Computed values

| compound | case | method | remark | gallium-71 quadrupolar coupling C_Q [MHz] |
|---|---|---|---|---|
| amorphous gallium zinc oxide with an atomic Ga:Zn ratio of 5:1 | Ga atom (bonded to 4 O; 3.98 Å from the defect) at an O vacancy (charge 0; the missing O was bonded to 3 Ga; nearest metals Ga at 1.2 Å, Ga at 1.7 Å, Ga at 2.6 Å, Ga at 3.1 Å and Ga at 3.1 Å) | HSE06 on r²SCAN geometries | such values missed their lab check; a learned potential made the glass; includes a lasting rearrangement of the glass | 8.6 |